Simulation summary

one Pd adatom at the A step of Zn(0001), the step with a square microfacet | GGA-PBEsol (remark: the same calculation in r2SCAN+rVV10 missed its lab check on barriers; the adatom is metastable, as it's lower once it enters or rearranges the surface) | barrier to adatom hopping along the ascending step edge, on the lower terrace side: 0.214 eV